DFT results

crystal & system & method & Tb vacancy formation energy with RPA correction [eV] \\
\hline
tetragonal TbPO4 & neutral point defect V_Tb & r2SCAN with the RPA's correction & 17.82 \\